the dinickel germanide (001) surface (space group P4/nmm) was studied in the study of adsorption in HSE06+D4 (starting from r2SCAN's structures), where its adsorption energy of H by HSE06+D4 equals 0.27 eV, its adsorption energy of CO by HSE06+D4 equals -1.67 eV and its adsorption energy of H less that of CO by HSE06+D4 equals 1.93 eV.
Within the study of adsorption in HSE06+D4 (starting from r2SCAN's structures), the TaPt₉In₂ (0001) surface (space group P3̄m1) is found to have an adsorption energy of H by HSE06+D4 of -0.88 eV, an adsorption energy of S by HSE06+D4 of -1.67 eV and an adsorption energy of H less that of S by HSE06+D4 of 0.79 eV.
the VAuB (010) surface (space group Cmcm) was studied in the study of adsorption in HSE06+D4 (starting from r2SCAN's structures), where its adsorption energy of H by HSE06+D4 equals -0.45 eV.
Within the study of adsorption in HSE06+D4 (starting from r2SCAN's structures), the chalcopyrite zinc silicon arsenide (110) surface (slab: large) is found to have an adsorption energy of H by HSE06+D4 of -0.07 eV.
Within the study of adsorption in HSE06+D4 (starting from r2SCAN's structures), the (10-10) surface of Cu7Ge (space group P-6m2) is found to have an adsorption energy of H by HSE06+D4 of -0.28 eV, an adsorption energy of S by HSE06+D4 of -1.63 eV and an adsorption energy of H less that of S by HSE06+D4 of 1.34 eV.
the BaCr₄S₇ (120) surface (space group P2₁/c) was studied in the study of adsorption in HSE06+D4 (starting from r2SCAN's structures), where its adsorption energy of H by HSE06+D4 equals -0.94 eV.
the CaTbPd₂P₂ (0001) surface (space group P6₃/mmc) was studied in the study of adsorption in HSE06+D4 (starting from r2SCAN's structures), where its adsorption energy of H by HSE06+D4 equals -0.58 eV, its adsorption energy of CO by HSE06+D4 equals -0.68 eV and its adsorption energy of H less that of CO by HSE06+D4 equals 0.10 eV.
Within the study of adsorption in HSE06+D4 (starting from r2SCAN's structures), the (001) surface of NbVO5 (space group P4/n) (slab: large) is found to have an adsorption energy of H by HSE06+D4 of -0.62 eV.